Simulation summary

According to r²SCAN+rVV10, the reaction O-H* + Al(iPr)3 → O-Al(iPr)2* + C3H8 (first ligand exchange) on hydroxylated α-Al₂O₃(0001) surface with 15.3 nm⁻² of bridging OH (A_cell = 1.37 nm²) (remark: the saddle covers only part of the step) has an outward dipole moment of the cell at the transition state relative to the unreacted surface of -0.28 e Å. According to r²SCAN+rVV10, the etch step (*Ge)(*Si)(*SiF)GeF + HF(g) → (*Si)(*SiF)GeF2 + *GeH (HF breaking the Ge-Ge back bond) on F-covered Si₀.₅Ge₀.₅(100) surface (2×1, 1 F on each dimer atom) (reactive Ge (initial bond lengths to F, Si, Si, Ge of 1.75, 2.40, 2.47, 2.43 Å), scission of the 2.43 Å bond, 1.22 nm² supercell) (remark: one random arrangement of the alloy) has an outward dipole moment of the cell at the TS relative to the unreacted surface of 0.03 e Å, a net charge on the reacting F atom at the transition state from Hirshfeld population analysis of -0.11 e, a net charge on the reacting H atom at the transition state from Hirshfeld population analysis of 0.06 e and an out-of-plane dipole change per cell with the reaction products still adsorbed (relative to the surface before reaction, positive outwards) of -0.07 e Å. At the r²SCAN+rVV10 level, the etch step *AsH2 + *AsH → *As + AsH3(g) (AsH3 forming from AsH2 and a neighbouring AsH; once the site has reacted with 3 HF) on clean GaAs(110) surface (A_cell = 1.35 nm²) (remark: the reference surface relaxed to a lower form; the saddle covers only a later part of the step) shows an outward dipole moment of the cell at the TS relative to the unreacted surface of -0.28 e Å. At the r²SCAN+rVV10 level, the reaction Ta-O-H* + LaCp3 → Ta-O-La(C5H5)2* + CpH (next cycle's ligand exchange; following O-H* + TaCl5 → O-TaCl4* + HCl and then O-TaCl4* + H2O → O-TaCl3(OH)* + HCl and then O-TaCl3(OH)* + H2O → O-TaCl2(OH)2* + HCl and then O-TaCl2(OH)2* + H2O → O-TaCl(OH)3* + HCl and then O-TaCl(OH)3* + H2O → O-Ta(OH)4* + HCl; the grafted Ta is bonded to one O and one OH of the surface) on OH-terminated α-cristobalite SiO₂(101) with 4.9 OH nm⁻² as single silanols (A_cell = 1.63 nm²) shows a net change over the step in the simulation cell's out-of-plane dipole (positive outwards, initial surface to final surface, any gas-phase product removed) of -0.20 e Å. According to r²SCAN+rVV10, the etch step (*C)3CH + HF(g) → (*C)2CHF + *CH (HF breaking the C-C back bond) on H-passivated diamond(111), one H on each top C atom (A_cell = 0.88 nm²) has an outward dipole moment of the cell at the TS relative to the unreacted surface of -0.35 e Å and an out-of-plane dipole change per cell with the reaction products still adsorbed (relative to the surface before reaction, positive outwards) of -0.12 e Å. At the r²SCAN+rVV10 level, the etch step *PH + HCl(g) → Cl (on 1 In) + *PH-H (HCl splitting its H-Cl bond; once the site has reacted with 1 HCl) on bare InP(110) (1.47 nm² cell) shows an outward dipole moment of the cell at the TS relative to the unreacted surface of -0.13 e Å and an out-of-plane dipole change per cell with the reaction products still adsorbed (relative to the surface before reaction, positive outwards) of -0.22 e Å. At the r²SCAN+rVV10 level, the etch step (*Ge)(*GeH)GeF2 + HCl(g) → (*GeH)GeClF2 + *GeH (HCl breaking the Ge-Ge back bond; once the site has reacted with 1 HF) on hydrogen-terminated germanium (110) with one Ge-H bond per top-layer atom (A_cell = 1.36 nm²) shows an outward dipole moment of the cell at the TS relative to the unreacted surface of -0.11 e Å, a net charge on the reacting Cl atom at the transition state from Hirshfeld population analysis of 0.06 e, a net charge on the reacting H atom at the transition state from Hirshfeld population analysis of 0.04 e and an out-of-plane dipole change per cell with the reaction products still adsorbed (relative to the surface before reaction, positive outwards) of -0.38 e Å. According to r²SCAN+rVV10, the reaction H* + H* → H2(g) (recombinative desorption) at two top atoms that face each other across a trough (Ga-H and P-H) on GaP(110), otherwise clean (A_cell = 1.25 nm²) has an outward dipole moment of the cell at the transition state relative to the unreacted surface of 0.02 e Å and a net change over the step in the simulation cell's out-of-plane dipole (positive outwards, initial surface to final surface, any gas-phase product removed) of -0.03 e Å. According to r²SCAN+rVV10, the etch step (*N)2(*NH)SiF + HF(g) → (*N)(*NH)SiF2 + *NH (HF breaking the Si-N back bond (to *N), with a neighbouring group of the surface as the proton's relay) on NH₂/NH-terminated a-Si₃N₄ (4.3 NH₂ nm⁻², 4.3 NH nm⁻²) (at the Si atom initially bonded to one F (1.61 Å) and three N (1.70, 1.78, 1.82 Å), 1.82 Å bond cleaved, 1.16 nm² surface cell) (remark: its edge-sharing tetrahedra may be unusually reactive; one patch of a glass that a learned potential made; one site of one small amorphous model; the surface is metastable, as it has a lower form) has an out-of-plane dipole change per cell with the reaction products still adsorbed (relative to the surface before reaction, positive outwards) of -0.15 e Å. At the r²SCAN+rVV10 level, the etch step (*Si)3Si(OH) + H2O(g) → (*Si)2Si(OH)2 + *SiH (H2O breaking the Si-Si back bond) on Si(111), with one OH on each top Si atom (1.15 nm² cell) shows an outward dipole moment of the cell at the TS relative to the unreacted surface of 0.04 e Å, a net charge on the reacting O atom at the transition state from Hirshfeld population analysis of -0.17 e, a net charge on the reacting H atom at the transition state from Hirshfeld population analysis of 0.05 e and an out-of-plane dipole change per cell with the reaction products still adsorbed (relative to the surface before reaction, positive outwards) of -0.17 e Å. At the r²SCAN+rVV10 level, the etch step CF4(g) → CF2 (on 1 N) + 2 F (each on 1 Al), with the surface's Al-N formed, and Al-N parted (CF4 breaking its C-F bond) on clean AlN(101̄0) surface (A_cell = 0.93 nm²) (remark: crowded by its periodic images) shows an out-of-plane dipole change per cell with the reaction products still adsorbed (relative to the surface before reaction, positive outwards) of -0.46 e Å. According to r²SCAN+rVV10, the etch step *Ta + *OH + HBr(g) → *Ta-Br + H2O(g) (HBr turning OH into H2O) on Ta₂O₅ (amorphous, OH surface density 4.7/nm²) (one Ta whose initial Ta–O distances are 1.86, 1.90, 1.93, 1.97, 2.16, 2.17 Å, in a 1.27 nm² cell) (remark: one patch of a glass that a learned potential made; the surface is metastable, as it has a lower form) has a change in perpendicular dipole moment per cell from the starting surface to the end of the step (positive towards the vacuum, any evolved gas removed) of -0.41 e Å.